First-principles data

O4 Se2 V3 (#156) by HSE06+D3(BJ) -> calculated electronic band gap 0.00 eV
CoNb intermetallic (#221) by PET-OMat-S (machine-learned potential) -> mean atomic volume 14.8 Å3/atom
FeCoPt2Ni2 intermetallic (#187) by PBEsol -> magnetic moment per atom 1.14 Bohr magnetons per atom
Al8As3Sb5 (R3m) by r2SCAN -> electron effective mass m* 0.19 m0
strontium copper oxide Sr2CuO3 (#71), -1.5% biaxial strain in the (100) plane by r2SCAN -> longest Sr–neighbour distance in the first coordination sphere 2.630 Å, strain perpendicular to the (100) plane 1.018 %
potassium cadmium germanide K2CdGe (#63), on the lattice of K2CdSn by SCAN -> calculated lowest direct bandgap 0.519 eV
potassium oxide KO (#64), -1.5% uniaxial strain along [100] by B1WC (remark: doubtful: the k-points may have missed a band edge, or a crossing of bands) -> calculated electronic band gap 4.05 eV
Cu1 Ge1 In2 O5 (#156) by HSE06 -> calculated electronic band gap 0.00 eV
BaSn2Te3 (P-3m1), P-3m1 order with 33% unlike pairs by r2SCAN -> mean atomic volume 36.3 Å3/atom
Ni2AuIn intermetallic (#123), +0.75% biaxial strain in the (100) plane by MACE-MPA-0 (machine-learned potential) -> E(ε) − E(0) 0.929 meV/atom, mean biaxial stress (tension positive) 1.319 GPa
Ca3Al3Si2NbO14 (P321) by HSE06 (remark: doubtful: it includes the strain energy of another functional's geometry) -> E_form -3.16 eV/atom
Zr4Ti3Mn5V4 intermetallic (#107) by PBEsol -> DOS within ~0.4 eV of EF 1.271 states/eV per atom, DOS spin polarization near EF -0.10 %
Fe2 Li2 O5 Se2 Sr3 (#139) by LDA -> magnetic moment per atom 0.52 Bohr magnetons per atom
RhCu4Al5 intermetallic (#12), +3% biaxial strain in the (010) plane by HSE06 -> calculated electronic band gap 0.00 eV
Nb3W5 intermetallic (#229), -3.6% biaxial strain in the (001) plane, other dimensions held by HSE06 -> DOS within ~0.2 eV of EF 0.358 states/eV per atom, E(ε) − E(0) 90.15 meV/atom, mean biaxial stress (tension positive) -27.06 GPa
EuCa6 intermetallic (#148), +2.4% biaxial strain in the (0001) plane by HSE06 -> calculated electronic band gap 0.00 eV